Crystal & Symmetry & Case & Functional & Remark & Result \\
\hline
LiPtAl2 & Fm-3m & - & r²SCAN + Boltzmann transport with electron-phonon scattering & this method missed its lab check & phonon contribution to the electrical resistivity at 295 K 6.25 micro-ohm cm; EMFP at 295 K (ρλ product / phonon-limited resistivity) 17.2 nm \\
monoclinic hafnium oxide & - & defect pair of tungsten incorporated on the hafnium sublattice and interstitial hydrogen (W(Hf)–Hᵢ), charge -1, C1 symmetry, local vibrational mode: the highest of 2, mainly a stretch of W-H & r2SCAN & - & KE(defect H)/KE(mode) 0.99 \\
(1̄11)-oriented monoclinic ZrO₂ after surface hydroxylation (4.5 × 10¹⁴ OH/cm² in bridging sites) & - & surface Zr atom (bonded to 8 O; 1.9 Å below the adsorbate-free surface's top heavy atom) beside reacted SiH2Cl2 (split into SiH2 (on O) and 2 × Cl (on Zr)), coverage 0.75 per nm² & HSE06 ΔSCF on r²SCAN+rVV10 geometries & its lab check passed, but had no case like this; other products may be lower; less sure for a transition metal in a compound & XPS chemical shift of Zr 3d5/2 from the substrate component 0.08 eV \\
Na_In in free-standing monolayer InSe & - & - & rev-vdW-DF2 & such values missed their lab check & (-1/-2) defect level above the top of the valence band 1.78 eV; (-1/-2) defect level below the bottom of the conduction band -0.32 eV; charge-state transition energy E(-1/-2) on the absolute vacuum scale -4.38 eV \\
clean TiN(100) surface & - & dichlorodimethylsilane adsorbed, 1.16 nm² cell & transition-state theory on rev-vdW-DF2//r²SCAN+rVV10 & not checked against measurements & Arrhenius activation energy for molecular desorption (250 °C) 1.20 eV; log10[k_des,mol (s⁻¹)] at 150 °C 3.5; log10[k_des,mol (s⁻¹)] at 250 °C 6.3; log10[k_des,mol (s⁻¹)] at 350 °C 8.1; log10[k_des,mol (s⁻¹)] at 450 °C 9.4 \\
Σ9 (552)/(-1-12)[1-10] asymmetric tilt grain boundary in CsCl-type RuAl & - & - & PBEsol + Landauer transport & the same calculation in r2SCAN missed its lab check on pure metals' clean boundaries; its magnetic state is unsure & areal resistance 1.27 fΩ m²; mean electron reflection probability for incidence from the (552) grain 63.6 %; mean electron reflection probability for incidence from the (1̄1̄2) grain 63.4 %; Landauer conductance per unit area 0.5010 ×10¹⁵ S/m² \\
breakdown of Ir(CH₂CHCH₂)₃ already adsorbed on Al/Ir-terminated IrAl(110) into Ir(CH₂CHCH₂)₂* and CH₂CHCH₂* & - & - & harmonic transition-state theory on RPBE//rev-vdW-DF2 & only an estimate, as no saddle converged & reactive sticking coefficient at 300 °C (log10) -15.7 \\
H-transfer step from adsorbed CH₃C(C)OH to the Rh(211) surface, CH₃C(C)OH* → CH₂C(C)OH* + H* & - & - & rev-vdW-DF2 & this method missed its lab check & activation energy from the adsorbed reactant 0.36 eV \\
w-GaN:Y with Y at 8.33% of cation sites & - & (0001) film at -2% biaxial strain, one quasi-random Ga44Y4N48 cell & LDA & not checked against measurements & static dielectric constant perpendicular to c at fixed strain 9.90; ε33^S (static) 11.29 \\
decomposition of surface-bound SiH₂CH₃ to surface-bound CH₃ and SiH₂ on silicon-terminated TaSi₂(101̄2) & - & - & r²SCAN+rVV10//rev-vdW-DF2 & the same calculation in rev-vdW-DF2 missed its lab check & activation energy from the adsorbed reactant 1.06 eV \\
8-cation-layer free-standing (112̄0) slab of hexagonal wurtzite AlN (P63mc) & - & bare & one-shot HSE06 on r²SCAN+rVV10 orbitals and geometries & not checked against measurements; the k-mesh can miss a band edge & EA (bulk band edge, mean of both faces) 1.23 eV \\
iridium & Fm3̄m, cubic & open step edge parallel to [112̄] between (111) terraces, unreconstructed, one layer high, from the vicinal (465) surface with terraces 13.6 Å wide, for the Ir atom with 10 neighbours within 3.25 Å & PBEsol & - & z − z_bulk (z along the outward normal of the vicinal surface) 0.04 Å; mean bond strain with respect to the bulk crystal 0.0 %; centre of the occupied d band (εd − EF) -3.33 eV \\
tetragonal polymorph of ZrO₂ (P42/nmc) with 6.25% of its cations replaced by Y, one cation plane normal to the polar phase's b axis being filled before the adjacent one is started, and 1.56% of its O sites left vacant to balance the charge & - & stress-free, Zr30Y2O63 cell & r²SCAN+rVV10 & - & Bader charge of Y (average) 2.26 e; Bader charge of Zr (average) 2.69 e; Bader charge of O (average) -1.35 e \\
C2/m β-Ga₂O₃ as a free-standing (100) film of 6 cation layers & - & indexed on a 12.2 × 3.0 × 5.8 Å cell, 2×1 cell, with 4 HF taken up on each face per 35 Å² cell & r²SCAN+rVV10 & not checked against measurements & average Bader charge per cation in cation layer 1 from each surface, both sides averaged 1.98 e; average Bader charge per cation in cation layer 2 from each surface, both sides averaged 1.95 e; average Bader charge per cation in cation layer 3 from each surface, both sides averaged 1.96 e \\
interstitial N at the coincidence interface of Si-terminated CoSi2(111) with β-Si3N4(0001) & - & one solute atom per 0.49 nm², matched at 4:1 surface cells, rotated by 0°, Si3N4 strained by -1.2% and -1.2% & r2SCAN & not checked against measurements; an idealized interface, with no sites tried inside the Si3N4; may not be fully relaxed; the fracture surfaces are metastable & free-surface segregation energy (interstitial, bulk CoSi₂ reference, solute on the CoSi₂ fracture face, negative = binding) -1.11 eV \\
amorphous InGaZnO4 & - & O atom (bonded to 1 In, 1 Ga and 1 Zn; 3.56 Å from the defect) at interstitial H (charge +1; as a hydroxyl; nearest metals Zn at 2.5 Å, Zn at 2.5 Å, In at 2.6 Å, In at 2.8 Å and In at 3.1 Å) & r2SCAN & not checked against measurements; a learned potential made the glass; includes a lasting rearrangement of the glass; without the cell's charged background, about 0.2 eV higher per unit of positive charge; with the core hole its sign may differ & initial-state O 1s core-level shift (CLS) from the mean O binding energy in the defect-free film -0.26 eV; initial-state ΔBE(O 1s) vs. the same atom without the defect 0.18 eV \\
pristine Ru(0001) & - & Hf atom (bonded to 4 N, and to Ru of the surface) of intact adsorbed Hf(NMe2)4, coverage 0.99 per nm² & r²SCAN ΔSCF on r²SCAN+rVV10 geometries & its lab check passed, but had no case like this; its calibration, in a metal, may not carry over; less sure for a transition metal in a compound & Hf 4f7/2 binding energy (referenced to the Fermi level, calibrated to one measured line) 15.11 eV \\
gas-phase dissociative ionization e⁻ + Rh(acac)(C4H6) → Rh(acac) + 1,3-C4H6⁺ + 2 e⁻ & - & acac: acetylacetonato, ligand: butadiene & r²SCAN-D4//ωB97X-D3(BJ) & not checked against measurements; a ground state's spin is unsure & thermodynamic energy threshold E_thr at 0 K 12.01 eV \\
SiCl(CH₃)₃ adsorbate on Co(0001) & - & - & RPBE//rev-vdW-DF2 & the same calculation in rev-vdW-DF2 missed its lab check & adsorption energy, with more negative values meaning stronger binding 0.33 eV; reaction energy of formation from gaseous CH₄, SiH₄, HCl and H₂ 0.42 eV \\
SiH2I2 adsorbed on bare Si(100), with buckled dimers (p(2×2)) & - & coverage 0.85 per nm², intact & r²SCAN+rVV10 & at best metastable, as a reacted form is lower in r2SCAN+rVV10 & net QTAIM charge of the adsorbate 0.09 e; ΔE_vac on adsorption -0.54 eV \\
methylated amorphous SiO₂ with 2.8 × 10¹⁴ Si-CH₃/cm² and 1.4 × 10¹⁴ OH/cm² (SiOCH model) & - & MoO2Cl2 adsorbed on a full inhibitor layer of acetic acid (bound by AcOH + OH* → C2H3O2* + H2O; 0.7 per nm²), 1.45 nm² cell, gas at 10 Pa & transition-state theory on r²SCAN+rVV10 & not checked against measurements; one patch of a glass that a learned potential made; the slab may have a lower form; with estimated vibrations & log10 of the equilibrium fractional coverage by the intact molecule at 400 °C, ignoring reactions -9.1 \\
hcp Ti bicrystal boundary of symmetric tilt type, GB plane (101̄1), tilt axis [12̄10] & - & - & r2SCAN & - & minimum Ti-Ti internuclear distance 2.71 Å \\
zircon-type hafnium silicate & - & titanium incorporated on the silicon sublattice (TiSi) & HSE06 & less sure for a partly filled d or f shell; a charge may not be stable; the carriers may be the host's own; the host's gap may be too narrow; this method missed its lab check & (+2/0) defect level above the top of the valence band 0.12 eV; (+2/0) defect level below the bottom of the conduction band 7.10 eV; (-1/-2) defect level above the top of the valence band 7.07 eV; (-1/-2) defect level below the bottom of the conduction band 0.15 eV \\
reaction Ti(Cp)* → Ti(cyclo[CCHCHCHCH])* + H* on Si-terminated TiSi(210) (axes b < c < a) & - & - & RPBE//rev-vdW-DF2 & this method puts whole depositions too far uphill & energy of reaction with all species adsorbed separately 0.62 eV \\
intermediate in the gas-phase exchange of ligands between GaF₃ and AlCl₃ to give GaClF₂ and AlCl₂F & - & singlet, with both the old and the new bonds & PBE0-D3(BJ)//ωB97X-D3(BJ) & not checked against measurements & ΔH_298 with respect to the isolated reactants -181.8 kJ mol⁻¹ \\
the gas-phase dissociative electron attachment e⁻ + SnF3(OH) → SnF3 + OH⁻ & - & - & PBE0-D3(BJ)//ωB97X-D3(BJ) & not checked against measurements & thermodynamic energy threshold E_thr at 0 K 1.90 eV \\
gas-phase reaction CF3I → CF3 + I & - & - & PBE0-D3(BJ) & - & reactant C-I distance to the leaving group 2.147 Å; Wiberg-Mayer bond order to the leaving group (total) 0.94; relaxed bond stiffness (inverse compliance) of the bond being cleaved 211 N/m; atoms-in-molecules (AIM) charge on the leaving ligand in the reactant 0.14 e; electronic dissociation energy to unrelaxed fragments 251 kJ mol⁻¹ \\
indium gallium oxide (amorphous, 2 In per 1 Ga) & - & O atom (bonded to 2 In and 1 Ga; 3.61 Å from the defect) at interstitial H (charge -1; as H on metal; nearest metals Ga at 1.8 Å, In at 1.8 Å, In at 2.9 Å, Ga at 3.0 Å and Ga at 3.3 Å) & r2SCAN & such values missed their lab check; a learned potential made the glass; usually not the lowest form at this charge & C_Q(¹⁷O) 4.60 MHz; quadrupolar asymmetry 0.46 \\
amorphous phase of In-Ga-Zn-O with 1:3:2 cation stoichiometry & - & Ga atom (bonded to 4 O at 1.80 to 1.88 Å) (the higher in coupling of 2 such), defect-free, quenched sample 5 & r²SCAN with semicore states & such values missed their lab check; a learned potential made the glass & nuclear quadrupole coupling constant C_Q of ⁷¹Ga 18.8 MHz \\
clean C54-TiSi₂(001) surface & - & MoO2Cl2 adsorbed on a full inhibitor layer of pyridine (bound by pyridine → C5H4N* + H*; 3.8 per nm²), less one molecule per cell,, 1.57 nm² cell & optB88-vdW//r²SCAN+rVV10 & not checked against measurements; the slab has a lower form & molecular adsorption energy (negative if bound) -1.80 eV \\
aqueous-phase H₂O₂ oxidation of the Ge-H bond in Ge(OH)₃-H & - & 3 further explicit waters, etchant at 1 mol/L, an alternative to the lowest path found, multistep oxidation & LC-ωPBE-D3(BJ)/SMD//B3LYP-D4 & this method missed its lab check; ωB97M-V's barriers for Ge and SiGe are far above those from measured etch rates & overall free-energy barrier ΔG‡ (25 °C, largest climb from the reactants or any earlier minimum) 166.2 kJ mol⁻¹ \\
reaction Co(acac)* + H* → Co* + Hacac* on Al/Co-terminated CoAl(110) & - & Hacac: acetylacetone (enol), acac: acetylacetonate & harmonic transition-state theory on RPBE//rev-vdW-DF2 & may include the slab's own magnetism; the program warned about an electronic state; only an estimate, as no saddle converged & 300 °C reverse rate constant per site at unit coverages, log10(k/s⁻¹) 10.7 \\